Crystal & Symmetry & Case & Method & Mean distance to the nearest neighbour [Å] & Mean distance from the Sb site to its 6 nearest neighbours [Å] \\
\hline
Cu$_3$PSb & Pmm2 & constrained to the Cu$_3$PAs lattice & DFT-PBEsol & 2.257 & 2.495 \\